Relaxed structures from a DFT study of a Si vacancy near the interface of SiO2 on Si(111)

They can include metastable forms and reference structures, such as a clean host or a free molecule. Learned potentials proposed many of the starting structures, and made any amorphous part.

A periodic cell (H6O85Si181, charge -4), relaxed in r2SCAN:
272
Lattice="11.5491 0 0 0 13.3358 0 -0.2515 0.7446 30.4363" pbc="T T T"
Si 9.52 3.631 0.579
Si 7.589 0.208 0.663
Si 11.418 0.292 0.709
Si 0.013 6.906 0.748
Si 1.828 10.285 0.732
Si 5.589 10.341 0.717
Si 9.569 10.267 0.689
Si 3.757 0.398 0.795
Si 1.931 3.463 0.756
Si 5.647 3.604 0.826
Si 3.734 6.943 0.751
Si 7.597 6.86 0.856
Si 7.625 2.467 1.4
Si 7.574 9.171 1.357
Si 1.83 12.529 1.445
Si 11.439 2.515 1.452
Si 1.882 5.725 1.5
Si 9.593 5.811 1.489
Si 11.475 9.14 1.503
Si 3.733 9.16 1.53
Si 5.653 12.533 1.517
Si 9.524 12.478 1.484
Si 5.642 5.822 1.583
Si 3.795 2.506 1.762
Si 7.635 2.472 3.792
Si 11.462 2.497 3.831
Si 9.581 5.804 3.848
Si 7.611 9.156 3.76
Si 1.837 12.5 3.821
Si 9.539 12.482 3.839
Si 1.874 5.773 3.865
Si 5.681 5.821 3.916
Si 11.472 9.138 3.856
Si 3.766 9.153 3.876
Si 5.678 12.5 3.869
Si 3.778 2.489 4.051
Si 9.551 1.367 4.609
Si 7.641 4.694 4.598
Si 1.851 8.008 4.621
Si 9.534 8.038 4.597
Si 5.71 8.054 4.629
Si 3.756 11.38 4.634
Si 7.614 11.358 4.594
Si 11.473 11.369 4.61
Si 1.818 1.359 4.663
Si 5.734 1.368 4.668
Si 3.79 4.716 4.733
Si 11.492 4.697 4.65
Si 1.83 1.355 7.021
Si 5.723 1.357 7.011
Si 9.552 1.363 6.971
Si -0.049 4.696 7.002
Si 7.65 4.693 6.962
Si 1.866 8.014 6.981
Si 5.723 8.044 6.989
Si 9.553 8.032 6.969
Si 7.629 11.349 6.955
Si 3.768 11.372 6.996
Si 11.476 11.372 6.972
Si 3.812 4.698 7.062
Si 7.636 0.227 7.747
Si 11.454 0.242 7.799
Si 3.778 0.257 7.789
Si 1.874 3.585 7.791
Si 5.757 3.572 7.798
Si 9.568 3.586 7.753
Si -0.062 6.925 7.767
Si 3.803 6.926 7.788
Si 7.638 6.912 7.772
Si 1.842 10.241 7.754
Si 5.706 10.262 7.768
Si 9.554 10.252 7.761
Si 1.884 3.573 10.138
Si 9.588 3.565 10.097
Si -0.043 6.924 10.132
Si 3.821 6.901 10.142
Si 7.655 6.907 10.142
Si 1.842 10.24 10.113
Si 5.714 10.258 10.129
Si 9.565 10.268 10.13
Si 7.636 13.564 10.087
Si 3.781 0.255 10.159
Si 11.435 0.26 10.16
Si 5.813 3.534 10.159
Si -0.046 2.497 10.934
Si 3.838 2.503 10.914
Si 1.89 5.8 10.917
Si 5.74 5.756 10.932
Si 9.592 5.791 10.895
Si -0.084 9.142 10.946
Si 3.78 9.134 10.879
Si 7.646 9.145 10.911
Si 1.825 12.462 10.89
Si 5.715 12.473 10.935
Si 7.74 2.397 10.983
Si 9.505 12.472 10.975
Si 9.626 5.792 13.249
Si 3.779 9.123 13.221
Si 1.764 12.48 13.242
Si 8.234 2.01 13.313
Si 11.203 2.427 13.262
Si 3.857 2.483 13.268
Si 5.824 5.647 13.296
Si 1.901 5.823 13.281
Si 7.633 9.149 13.277
Si 11.406 9.241 13.326
Si 5.659 12.481 13.309
Si 9.269 12.79 13.328
Si 1.784 1.429 13.809
Si 7.841 4.417 13.916
Si 5.727 7.948 13.925
Si 5.909 1.401 13.969
Si -0.002 4.642 13.988
Si 1.843 8.07 14.036
Si 3.715 11.35 14.006
Si 11.256 11.558 14.036
Si 9.518 8.002 14.106
Si 3.819 4.7 14.158
Si 7.56 11.351 14.156
Si 1.879 1.331 16.1
Si 7.759 4.601 16.235
Si 5.709 8.03 16.241
Si 5.757 1.385 16.32
Si 9.577 1.421 16.404
Si -0.031 4.674 16.352
Si 1.881 8.045 16.398
Si 3.728 11.348 16.356
Si 11.338 11.416 16.398
Si 9.481 7.949 16.504
Si 3.797 4.712 16.609
Si 7.547 11.368 16.587
Si 3.796 13.61 16.972
Si 1.821 3.441 17.13
Si 5.834 3.614 17.125
Si 7.467 6.755 17.105
Si -0.041 6.904 17.14
Si 1.734 10.299 17.057
Si -0.017 13.673 17.082
Si 5.572 10.162 17.235
Si 7.659 13.687 17.205
Si 9.641 3.588 17.276
Si 3.862 7.038 17.277
Si 9.477 10.175 17.277
H 3.754 13.64 18.456
O 1.564 2.997 18.737
O 6.938 6.447 18.682
O 1.599 10.344 18.707
O 0.555 13.778 18.669
O 7.341 0.504 18.848
O 6.154 3.849 18.759
O 9.8 3.933 18.922
O 4.147 7.431 18.901
O 5.271 9.845 18.871
O 9.535 9.954 18.948
Si 1.206 1.636 19.531
Si 0.155 6.843 19.467
Si 6.583 5.156 19.612
Si 4.544 8.729 19.813
H 1.189 5.86 19.878
O 10.25 6.322 20.077
O 0.605 8.299 20.111
Si 1.611 9.581 20.112
Si 9.538 4.855 20.217
O 7.979 11.674 20.151
Si 8.014 13.285 20.175
O 2.542 1.096 20.287
Si 8.909 10.377 20.364
O 9.525 13.812 20.366
O 7.937 4.91 20.472
O 3.146 9.214 20.479
O 5.329 5.375 20.649
O 0.149 1.93 20.731
O 5.52 8.498 21.129
O 7.996 9.24 21.071
O 1.14 10.653 21.232
Si 10.649 0.917 21.422
O 10.071 10.706 21.428
O 7.218 13.784 21.469
O 4.773 1.409 21.573
O 10.143 4.22 21.571
Si 3.171 1.474 21.703
O -0.148 12.915 21.936
Si 6.701 9.165 22.034
Si -0.107 11.301 22.001
O 2.721 2.969 22.159
Si 5.202 5.512 22.247
Si 6.031 0.879 22.42
O 1.402 6.786 22.579
O 6.296 10.633 22.602
O 10.04 1.8 22.655
O 6.643 6.096 22.673
O 3.952 6.44 22.75
Si 10.44 3.367 22.884
H 0.602 7.186 22.922
O 2.658 13.784 22.865
O 5.126 4.106 23.053
O 0.43 3.465 23.293
O 5.551 12.986 23.329
O 6.597 2.003 23.422
Si 1.997 3.398 23.547
O 7.075 8.414 23.452
O 0.009 10.866 23.548
Si 2.569 6.34 23.61
Si 6.032 11.566 23.887
Si 7.01 6.898 24.007
Si 5.979 3.289 24.149
O 2.482 4.812 24.103
O 9.686 4.008 24.155
Si 2.274 0.712 24.421
O 8.413 6.339 24.63
O 2.348 2.3 24.682
O 0.753 13.607 24.684
O 7.206 4.078 24.811
O 4.817 11.04 24.811
O 7.33 11.751 24.857
H 9.86 13.091 24.87
O 2.377 7.168 25.003
Si 0.713 10.595 24.959
O 2.296 10.886 24.951
Si 8.631 4.774 25.074
O 5.783 6.616 25.053
O 0.576 9.032 25.29
O 4.995 2.885 25.363
O 3.309 13.248 25.373
Si 3.546 11.66 25.595
Si 11.103 13.072 25.636
Si 1.471 7.952 26.092
O 0.008 11.558 26.051
Si 7.534 11.989 26.453
O 9.066 4.679 26.627
Si 5.724 6.275 26.645
O 7.509 13.559 26.827
Si 5.064 3.264 26.937
O 8.938 11.315 26.898
O 10.934 13.985 26.943
O 5.787 4.714 27.044
O 0.346 7.145 26.958
O 7.034 7.039 27.152
O 2.476 8.613 27.176
O 3.756 11.44 27.184
O 4.35 6.809 27.272
O 6.355 11.272 27.261
O 3.606 3.328 27.595
O 5.89 2.122 27.709
O 8.453 2.434 27.793
O 10.905 3.166 27.79
O 10.627 9.386 27.784
O 1.542 1.789 27.912
Si 9.394 3.73 27.906
Si 7.284 1.358 27.964
Si 3.755 8.095 28.034
O 4.901 9.229 28.016
Si 5.017 10.838 28.02
Si -0.056 1.675 28.052
O 9.466 7.065 28.076
Si 10.907 7.799 28.083
Si 9.306 10.286 28.096
O 8.063 9.248 28.221
Si 7.966 7.636 28.298
Si 2.663 2.643 28.712
O 9.197 4.452 29.337
O 7.298 0.733 29.442
O 11.057 1.095 29.486
O 0.007 7.624 29.536
O 3.357 7.704 29.528
O 9.458 11.112 29.463
O 5.063 11.358 29.528
O 3.489 1.578 29.615
O 1.955 3.825 29.579
O 7.268 7.235 29.672
H 1.587 10.984 29.673
H 5.226 4.365 29.778

A periodic cell (H6O85Si181, charge -3, net moment 1 μB), relaxed in r2SCAN:
272
Lattice="11.5491 0 0 0 13.3358 0 -0.2515 0.7446 30.4363" pbc="T T T"
Si 9.54 3.634 0.575
Si 7.615 0.211 0.688
Si 11.447 0.29 0.716
Si 1.847 10.291 0.749
Si 9.587 10.276 0.699
Si 5.603 10.353 0.707
Si 3.786 0.404 0.828
Si 1.954 3.468 0.786
Si 0.033 6.913 0.764
Si 3.759 6.943 0.757
Si 5.668 3.607 0.86
Si 7.615 6.864 0.873
Si 7.648 2.473 1.428
Si 7.588 9.181 1.366
Si 11.455 2.515 1.463
Si 1.901 5.734 1.522
Si 9.61 5.812 1.509
Si 11.49 9.149 1.52
Si 3.753 9.165 1.537
Si 1.854 12.533 1.473
Si 5.678 12.534 1.544
Si 9.55 12.485 1.51
Si 5.662 5.825 1.618
Si 3.816 2.511 1.801
Si 7.651 2.475 3.828
Si 11.473 2.496 3.85
Si 7.618 9.166 3.775
Si 1.878 5.787 3.892
Si 9.586 5.802 3.875
Si 3.778 9.162 3.889
Si 11.48 9.151 3.874
Si 1.852 12.506 3.85
Si 5.694 12.505 3.901
Si 9.556 12.489 3.87
Si 5.691 5.822 3.957
Si 3.792 2.493 4.09
Si 1.858 8.029 4.647
Si 9.54 8.045 4.613
Si 7.63 11.367 4.628
Si 11.487 11.379 4.649
Si 1.828 1.365 4.699
Si 5.748 1.371 4.716
Si 9.565 1.374 4.654
Si 7.649 4.691 4.657
Si 11.498 4.694 4.679
Si 5.717 8.063 4.651
Si 3.767 11.388 4.67
Si 3.783 4.722 4.77
Si 9.57 1.368 7.025
Si -0.048 4.692 7.033
Si 7.649 4.682 7.037
Si 1.864 8.048 7.01
Si 9.554 8.039 6.987
Si 5.719 8.054 7.01
Si 3.774 11.385 7.038
Si 7.639 11.362 6.994
Si 11.486 11.381 7.015
Si 1.839 1.357 7.061
Si 5.727 1.361 7.067
Si 3.782 4.706 7.101
Si 7.651 0.238 7.809
Si 5.714 3.582 7.849
Si 9.586 3.581 7.835
Si -0.06 6.927 7.774
Si 3.79 6.943 7.804
Si 7.635 6.923 7.788
Si 1.848 10.269 7.826
Si 5.712 10.272 7.801
Si 9.564 10.258 7.792
Si 11.472 0.247 7.861
Si 3.779 0.264 7.855
Si 1.856 3.575 7.859
Si -0.042 6.922 10.132
Si 3.791 6.928 10.148
Si 7.638 6.922 10.149
Si 3.765 0.268 10.234
Si 1.865 3.557 10.218
Si 5.692 3.556 10.21
Si 9.624 3.563 10.203
Si 1.844 10.294 10.2
Si 5.715 10.27 10.16
Si 9.57 10.262 10.161
Si -0.061 13.584 10.232
Si 7.642 13.57 10.161
Si 7.663 2.466 10.908
Si 1.876 5.8 10.941
Si 5.707 5.8 10.928
Si 9.578 5.819 10.901
Si 3.775 9.152 10.907
Si 7.645 9.154 10.938
Si -0.071 9.125 10.958
Si 5.709 12.482 10.978
Si 9.543 12.474 11.001
Si -0.019 2.439 11.103
Si 3.759 2.473 11.098
Si 1.851 12.502 11.085
Si 7.671 2.447 13.239
Si 9.585 5.831 13.241
Si 3.775 9.152 13.243
Si 1.889 5.795 13.301
Si 5.71 5.804 13.279
Si -0.098 9.1 13.325
Si 7.646 9.179 13.301
Si 5.686 12.498 13.345
Si 9.529 12.486 13.373
Si 0.078 2.389 13.507
Si 3.649 2.445 13.501
Si 1.826 12.61 13.481
Si 7.675 4.683 13.934
Si 5.713 1.444 14.007
Si -0.069 4.687 14.014
Si 5.709 8.045 13.961
Si -0.089 11.325 14.044
Si 9.572 1.4 14.134
Si 1.876 8.018 14.059
Si 9.508 8.004 14.143
Si 3.738 11.344 14.054
Si 3.811 4.719 14.166
Si 7.59 11.371 14.193
Si 1.866 1.358 15.052
Si 5.709 1.408 16.336
Si 7.707 4.65 16.252
Si 0.005 4.725 16.343
Si 5.695 8.064 16.278
Si 1.897 8.05 16.418
Si 11.358 11.342 16.377
Si 3.728 11.389 16.403
Si 9.605 1.381 16.515
Si 9.474 7.951 16.545
Si 3.785 4.743 16.574
Si 7.544 11.339 16.614
Si 3.606 13.731 16.567
Si 0.171 13.641 16.722
Si 1.865 3.344 16.793
Si 5.794 3.631 17.126
Si 1.759 10.294 17.096
Si 9.648 3.667 17.208
Si 7.45 6.787 17.154
Si -0.032 6.929 17.155
Si 7.588 13.649 17.176
Si 3.865 7.038 17.303
Si 5.548 10.183 17.291
Si 9.492 10.176 17.301
H 3.264 0.711 17.971
O 0.75 13.722 18.301
O 1.658 2.862 18.401
O 6.921 6.461 18.723
O 1.64 10.296 18.744
O 7.366 0.492 18.817
O 6.122 3.861 18.754
O 9.747 3.91 18.863
O 4.162 7.419 18.924
O 5.278 9.841 18.921
O 9.568 9.997 18.969
Si 1.312 1.549 19.262
Si 0.149 6.811 19.469
Si 6.56 5.15 19.63
H 1.147 5.796 19.889
Si 4.565 8.704 19.854
O 10.215 6.305 20.019
O 2.596 1.066 20.149
O 0.617 8.251 20.127
Si 1.634 9.523 20.145
Si 8.031 13.262 20.148
Si 9.518 4.835 20.172
O 7.931 11.652 20.173
O 9.577 13.704 20.238
O 0.181 1.834 20.41
Si 8.914 10.386 20.383
O 7.925 4.872 20.461
O 3.165 9.165 20.532
O 5.316 5.351 20.677
O 5.561 8.458 21.15
O 8.036 9.206 21.059
Si 10.731 0.874 21.236
O 1.143 10.578 21.264
O 7.289 0.53 21.43
O 4.796 1.382 21.499
O 10.173 4.2 21.498
O 10.06 10.746 21.454
Si 3.187 1.452 21.586
O -0.05 12.907 21.816
O 2.733 2.953 22.032
Si 6.756 9.116 22.042
Si -0.084 11.301 21.992
Si 5.209 5.493 22.277
Si 6.051 0.872 22.365
O 10.118 1.759 22.462
O 1.442 6.88 22.571
O 6.366 10.578 22.623
O 6.671 6.038 22.678
Si 10.463 3.314 22.792
O 3.988 6.456 22.779
O 2.661 13.774 22.759
H 0.672 7.337 22.913
O 5.107 4.093 23.093
O 0.452 3.408 23.194
O 5.595 12.936 23.226
O 6.558 1.973 23.421
Si 2.024 3.384 23.43
O 7.161 8.354 23.442
Si 2.58 6.359 23.597
O 0.023 10.916 23.555
Si 6.079 11.553 23.867
O 2.451 4.809 23.997
Si 7.075 6.842 24.001
O 9.684 3.888 24.085
Si 5.975 3.26 24.169
Si 2.313 0.707 24.326
O 2.412 2.298 24.566
O 8.478 6.259 24.6
O 0.796 13.617 24.644
O 7.229 4.024 24.817
O 4.859 11.041 24.792
O 2.333 10.883 24.931
O 7.356 11.781 24.857
H 9.905 13.115 24.874
Si 8.676 4.689 25.038
O 2.38 7.13 25.022
Si 0.747 10.608 24.951
O 5.851 6.591 25.058
O 0.609 9.041 25.279
O 3.356 13.252 25.277
O 5.015 2.873 25.407
Si 3.584 11.672 25.557
Si 11.161 13.09 25.621
Si 1.487 7.951 26.094
O 0.06 11.578 26.051
Si 7.557 11.995 26.456
O 9.135 4.616 26.59
Si 5.773 6.278 26.651
O 11.006 0.667 26.933
O 8.96 11.315 26.904
O 7.531 13.559 26.851
Si 5.107 3.272 26.972
O 0.355 7.16 26.967
O 5.835 4.72 27.068
O 7.077 7.05 27.164
O 2.495 8.603 27.182
O 3.788 11.479 27.154
O 4.398 6.825 27.266
O 6.382 11.268 27.262
O 3.654 3.349 27.642
O 5.937 2.139 27.752
O 8.509 2.41 27.823
O 10.959 3.165 27.834
O 10.649 9.396 27.805
O 1.597 1.793 27.945
Si 9.441 3.714 27.909
Si 7.322 1.355 27.992
Si 3.782 8.097 28.035
O 4.902 9.254 28.028
Si 5.029 10.862 28.01
Si -0.002 1.671 28.067
O 9.491 7.068 28.108
Si 10.929 7.81 28.1
Si 9.328 10.297 28.111
Si 7.992 7.644 28.321
O 8.089 9.256 28.259
Si 2.707 2.655 28.746
O 9.219 4.454 29.334
O 7.33 0.729 29.472
O 11.104 1.069 29.494
O 3.398 7.691 29.535
O 9.48 11.131 29.477
O 5.072 11.385 29.523
O 1.99 3.829 29.617
O 0.033 7.635 29.555
O 3.532 1.591 29.654
O 7.283 7.237 29.692
H 1.603 10.999 29.69
H 5.245 4.368 29.813

A periodic cell (H6O85Si181, charge -3, net moment 1 μB), relaxed in r2SCAN:
272
Lattice="11.5491 0 0 0 13.3358 0 -0.2515 0.7446 30.4363" pbc="T T T"
Si 9.53 3.627 0.57
Si 7.598 0.204 0.653
Si 11.426 0.29 0.7
Si 1.94 3.459 0.747
Si 0.022 6.903 0.741
Si 3.743 6.939 0.744
Si 1.839 10.28 0.726
Si 5.596 10.338 0.706
Si 9.578 10.263 0.68
Si 3.765 0.394 0.786
Si 5.657 3.601 0.818
Si 7.606 6.855 0.848
Si 7.633 2.464 1.395
Si 11.447 2.513 1.447
Si 7.581 9.168 1.35
Si 1.837 12.525 1.439
Si 1.89 5.722 1.497
Si 9.601 5.808 1.487
Si 11.483 9.137 1.497
Si 3.741 9.156 1.528
Si 5.661 12.529 1.51
Si 9.531 12.475 1.479
Si 5.65 5.819 1.579
Si 3.804 2.504 1.755
Si 7.64 2.47 3.787
Si 11.467 2.495 3.826
Si 9.586 5.801 3.846
Si 7.615 9.153 3.754
Si 1.841 12.499 3.816
Si 9.543 12.479 3.834
Si 1.879 5.771 3.864
Si 5.686 5.819 3.911
Si 11.476 9.137 3.851
Si 3.771 9.151 3.874
Si 5.684 12.499 3.864
Si 3.783 2.488 4.044
Si 9.554 1.366 4.607
Si 7.643 4.693 4.599
Si 1.854 8.009 4.623
Si 9.536 8.037 4.597
Si 5.713 8.053 4.63
Si 3.758 11.381 4.634
Si 7.617 11.356 4.593
Si 11.476 11.369 4.611
Si 1.821 1.36 4.662
Si 5.736 1.367 4.668
Si 3.793 4.714 4.736
Si 11.496 4.696 4.652
Si 1.831 1.356 7.021
Si 5.723 1.357 7.01
Si 9.553 1.363 6.969
Si -0.047 4.697 7.002
Si 7.651 4.694 6.963
Si 1.867 8.016 6.982
Si 5.723 8.043 6.99
Si 9.553 8.033 6.971
Si 7.629 11.349 6.954
Si 3.769 11.373 6.997
Si 11.475 11.371 6.973
Si 3.814 4.696 7.067
Si 7.635 0.228 7.743
Si 11.454 0.243 7.8
Si 3.776 0.259 7.792
Si 1.874 3.586 7.793
Si 5.759 3.57 7.807
Si 9.567 3.587 7.752
Si -0.063 6.927 7.771
Si 3.803 6.926 7.792
Si 7.638 6.914 7.775
Si 1.842 10.241 7.759
Si 5.705 10.263 7.771
Si 9.553 10.254 7.764
Si 1.885 3.581 10.139
Si 9.587 3.567 10.095
Si -0.047 6.926 10.137
Si 3.819 6.904 10.145
Si 7.651 6.909 10.146
Si 1.837 10.24 10.117
Si 5.709 10.261 10.132
Si 9.557 10.268 10.133
Si 7.629 13.564 10.081
Si 3.774 0.257 10.163
Si 11.433 0.264 10.161
Si 5.812 3.533 10.17
Si -0.046 2.502 10.931
Si 3.833 2.505 10.918
Si 1.887 5.807 10.922
Si 5.737 5.756 10.936
Si 9.587 5.793 10.898
Si 3.776 9.137 10.884
Si 7.64 9.147 10.916
Si 1.818 12.463 10.893
Si 5.708 12.476 10.939
Si 7.746 2.391 10.985
Si -0.091 9.146 10.951
Si 9.498 12.478 10.971
Si 3.776 9.118 13.226
Si 1.756 12.48 13.243
Si 8.24 1.989 13.318
Si 11.2 2.437 13.256
Si 3.852 2.497 13.271
Si 5.828 5.638 13.297
Si 1.898 5.833 13.286
Si 9.623 5.791 13.252
Si 7.63 9.158 13.28
Si 11.388 9.251 13.33
Si 5.645 12.483 13.313
Si 9.246 12.808 13.322
Si 1.777 1.426 13.815
Si 7.854 4.401 13.931
Si 5.73 7.948 13.931
Si 5.904 1.401 13.98
Si -0.002 4.65 13.996
Si 1.832 8.082 14.042
Si 3.707 11.347 14.012
Si 11.244 11.58 14.047
Si 9.507 8.002 14.112
Si 3.817 4.71 14.169
Si 7.546 11.362 14.169
Si 1.871 1.337 16.103
Si 7.754 4.602 16.244
Si 5.704 8.034 16.247
Si 5.748 1.388 16.329
Si 9.564 1.426 16.403
Si -0.036 4.679 16.358
Si 1.873 8.05 16.402
Si 3.72 11.351 16.361
Si 11.329 11.422 16.405
Si 9.475 7.951 16.509
Si 3.792 4.716 16.618
Si 7.54 11.373 16.599
Si 3.786 13.613 16.974
Si 1.816 3.447 17.137
Si 5.827 3.616 17.132
Si 7.461 6.759 17.11
Si -0.047 6.909 17.145
Si 1.726 10.302 17.062
Si -0.024 13.68 17.084
Si 5.563 10.167 17.24
Si 7.65 13.692 17.214
Si 9.637 3.591 17.283
Si 3.856 7.043 17.281
Si 9.47 10.176 17.283
H 3.74 13.647 18.457
O 1.558 3 18.739
O 6.933 6.446 18.682
O 1.591 10.348 18.708
O 0.545 13.788 18.667
O 6.152 3.849 18.761
O 7.339 0.514 18.853
O 9.799 3.93 18.925
O 4.142 7.436 18.901
O 5.263 9.849 18.871
O 9.536 9.948 18.948
Si 1.201 1.639 19.537
Si 0.152 6.846 19.474
Si 6.581 5.156 19.618
Si 4.538 8.733 19.818
H 1.189 5.864 19.875
O 10.247 6.322 20.074
O 0.599 8.304 20.111
Si 1.604 9.586 20.116
O 7.979 11.673 20.131
Si 9.537 4.854 20.222
Si 8.013 13.283 20.177
O 2.538 1.096 20.284
Si 8.906 10.377 20.364
O 9.524 13.812 20.365
O 7.936 4.908 20.472
O 3.138 9.218 20.478
O 5.325 5.377 20.649
O 0.143 1.931 20.734
O 5.516 8.502 21.128
O 7.991 9.241 21.067
O 1.134 10.66 21.231
Si 10.643 0.918 21.427
O 10.065 10.711 21.427
O 7.217 13.768 21.474
O 4.774 1.401 21.567
O 10.145 4.223 21.573
Si 3.171 1.47 21.702
O -0.155 12.917 21.944
Si 6.698 9.169 22.034
Si -0.113 11.304 22.006
O 2.725 2.966 22.157
Si 5.199 5.515 22.249
Si 6.03 0.877 22.42
O 1.398 6.787 22.579
O 6.294 10.639 22.597
O 10.032 1.803 22.656
O 6.641 6.1 22.67
O 3.949 6.443 22.747
Si 10.441 3.367 22.887
H 0.591 7.174 22.923
O 2.658 13.781 22.863
O 5.125 4.11 23.054
O 0.432 3.457 23.289
O 5.55 12.991 23.339
O 6.602 2.008 23.409
Si 2 3.396 23.544
O 7.073 8.419 23.451
O 0.004 10.86 23.549
Si 2.567 6.34 23.607
Si 6.032 11.567 23.887
Si 7.011 6.902 24.004
Si 5.984 3.289 24.142
O 2.481 4.811 24.099
O 9.692 4.012 24.158
Si 2.275 0.71 24.419
O 8.414 6.343 24.627
O 2.353 2.299 24.68
O 0.753 13.608 24.683
O 7.209 4.08 24.807
O 4.819 11.037 24.812
O 2.297 10.88 24.948
O 7.332 11.745 24.855
H 9.86 13.087 24.867
O 2.38 7.168 25.001
Si 0.713 10.592 24.959
Si 8.633 4.778 25.071
O 5.785 6.617 25.052
O 0.574 9.029 25.294
O 5.004 2.877 25.359
O 3.307 13.245 25.372
Si 3.546 11.657 25.591
Si 11.104 13.069 25.631
Si 1.475 7.949 26.089
O 0.011 11.557 26.051
Si 7.538 11.985 26.448
O 9.066 4.681 26.626
Si 5.727 6.271 26.64
O 7.518 13.555 26.824
Si 5.071 3.258 26.93
O 8.942 11.308 26.895
O 10.932 13.981 26.941
O 5.791 4.709 27.041
O 0.352 7.139 26.958
O 7.04 7.031 27.152
O 2.479 8.609 27.177
O 3.757 11.435 27.182
O 4.356 6.804 27.274
O 6.361 11.271 27.263
O 3.612 3.324 27.59
O 5.895 2.118 27.71
O 8.457 2.434 27.796
O 10.911 3.165 27.787
O 10.633 9.381 27.787
O 1.546 1.783 27.91
Si 9.399 3.729 27.898
Si 7.29 1.355 27.957
Si -0.053 1.673 28.043
Si 3.76 8.092 28.028
O 4.905 9.226 28.019
Si 5.019 10.835 28.013
O 9.472 7.059 28.079
Si 10.913 7.793 28.079
Si 9.311 10.28 28.091
O 8.068 9.243 28.228
Si 7.972 7.631 28.293
Si 2.669 2.638 28.702
O 9.208 4.45 29.334
O 7.306 0.728 29.438
O 11.062 1.095 29.482
O 0.015 7.617 29.534
O 3.363 7.701 29.526
O 9.466 11.11 29.459
O 5.064 11.355 29.524
O 3.495 1.575 29.61
O 1.963 3.819 29.576
O 7.276 7.226 29.671
H 1.602 10.977 29.668
H 5.239 4.363 29.771
